First-principles data

[LDA] tetragonal copper cadmium tin selenide (Cu2CdSnSe4) (space group I-42m): mass per unit volume = 6.03 g/cc, formation energy ΔE_cp relative to the most competing phases = 14 meV/atom, Fermi-level density of states = 0.01 per eV per atom [expt.: density = 5.75 g/cm³ (tetragonal, experimental density)]
[r²SCAN] rhombohedral As2Ba2O8Pb (space group R-3m): mass per unit volume = 6.30 g/cc, formation energy ΔE_cp relative to the most competing phases = 11 meV/atom, cohesive energy of the solid = 4.88 eV/atom
[r²SCAN] monoclinic Ca4Pd4Si3 (space group C2/c): mass per unit volume = 5.09 g/cc, formation energy ΔE_cp relative to the most competing phases = -20 meV/atom, cohesive energy of the solid = 4.37 eV/atom, Fermi-level density of states = 0.35 per eV per atom
[r²SCAN] tetragonal BaBi2OSc2 (space group P4/mmm): mass per unit volume = 6.98 g/cc, formation energy ΔE_cp relative to the most competing phases = 38 meV/atom, cohesive energy of the solid = 4.67 eV/atom, Fermi-level density of states = 0.14 per eV per atom
[r²SCAN] tetragonal BaIn6 (space group I4/mmm): mass per unit volume = 6.64 g/cc, formation energy ΔE_cp relative to the most competing phases = 56 meV/atom, cohesive energy of the solid = 2.66 eV/atom, Fermi-level density of states = 0.39 per eV per atom
[r²SCAN] rhombohedral Au6Sr2Zn3 (space group R-3c): mass per unit volume = 11.45 g/cc, formation energy ΔE_cp relative to the most competing phases = -29 meV/atom, cohesive energy of the solid = 3.19 eV/atom, Fermi-level density of states = 0.33 per eV per atom
[r²SCAN+rVV10] orthorhombic BiInSe3 (space group Pnma): mass per unit volume = 6.81 g/cc, formation energy ΔE_cp relative to the most competing phases = -3 meV/atom, cohesive energy of the solid = 3.22 eV/atom
[r²SCAN] TaW7 (space group P4/mmm): mass per unit volume = 18.95 g/cc, formation energy ΔE_cp relative to the most competing phases = 0 meV/atom, cohesive energy of the solid = 8.03 eV/atom, Fermi-level density of states = 0.31 per eV per atom
[HSEsol] Rb16K7AgRh8Cl48 (space group P-3m1): mass per unit volume = 2.80 g/cc, formation energy ΔE_cp relative to the most competing phases = 7 meV/atom
[r²SCAN] tetragonal LaLiSb2 (space group P4/nmm): mass per unit volume = 6.01 g/cc, formation energy ΔE_cp relative to the most competing phases = -28 meV/atom, cohesive energy of the solid = 3.71 eV/atom, Fermi-level density of states = 0.18 per eV per atom
[r²SCAN+rVV10] monoclinic GaNa3Se3 (space group P2_1/c): mass per unit volume = 3.59 g/cc, formation energy ΔE_cp relative to the most competing phases = -3 meV/atom, cohesive energy of the solid = 3.22 eV/atom
[LDA] monoclinic Hf5N4Sc (space group C2/m): mass per unit volume = 12.42 g/cc, formation energy ΔE_cp relative to the most competing phases = 58 meV/atom, Fermi-level density of states = 0.44 per eV per atom
[r²SCAN+rVV10] rhombohedral La3O3Se (space group R-3): mass per unit volume = 5.94 g/cc, formation energy ΔE_cp relative to the most competing phases = 36 meV/atom, cohesive energy of the solid = 6.73 eV/atom
[r²SCAN] Fe5Ga3Sn2 (space group Cmcm): mass per unit volume = 7.87 g/cc, formation energy ΔE_cp relative to the most competing phases = 130 meV/atom, cohesive energy of the solid = 3.80 eV/atom, Fermi-level density of states = 0.49 per eV per atom
[r²SCAN] cubic BiMnPd6 (space group Fm-3m): mass per unit volume = 11.66 g/cc, cohesive energy of the solid = 4.07 eV/atom
[r²SCAN+rVV10] monoclinic tungsten diarsenide (WAs2) (space group C2/m), non-spin-polarized: mass per unit volume = 10.96 g/cc, cohesive energy of the solid = 4.93 eV/atom, Fermi-level density of states = 0.338 per eV per atom